First-principles data

PBEsol + Landauer transport gives C solute in an interstitial site of the asymmetric Σ17 (61.9°) (1 -5 5)/(-7 -1 1) grain boundary of bcc Mo (site no. 7 of 64 in order of increasing energy from a machine-learning potential, 0.71 solutes per nm²) (remark: the same calculation in r2SCAN missed its lab check on pure metals' clean boundaries) an additional specific resistance due to the solute of -0.014 fΩ m², an areal resistance of 0.885 fΩ m², a R̄ (incident from (1 -5 5) grain) of 51.2 %, a R̄ (incident from (-7 -1 1) grain) of 53.6 % and an area-normalized Landauer conductance of 0.5922 ×10¹⁵ S/m².